compound	symmetry	method	result
L10 NiZn	-	PET-OMAD, quasi-harmonic to first order (on a structure that the potential relaxed and DFT didn't)	Grüneisen parameter γ at 300 K (MLIP) 1.71
SrCdSbH	#129	PET-OMAD, quasi-harmonic to first order, on a structure that the potential relaxed and DFT didn't	Grüneisen parameter γ at 300 K (MLIP) 1.71; MLIP-predicted isochoric thermal pressure coefficient at 300 K 2.67 MPa/K